Formula	System	Theory	Remark	Initial-state energy on the reaction path, measured from the bare neutral dangling bond and isolated H2O [eV]	Apparent reaction barrier measured from the isolated neutral dangling bond and gaseous H2O [eV]	EFS relative to neutral DB + H2O(g) [eV]
SiO2 on Si(001) (model 2)	Si dangling bond (backed by three Si, a model of the Pb1 centre) near the interface, 1.1 Å into the Si from interface 2, total charge 0, reaction: Si• + H2O → Si-OH + H	r²SCAN	one path at one site in one model; the released atom ends up bonded, not free; not checked against measurements	0.00	0.83	0.11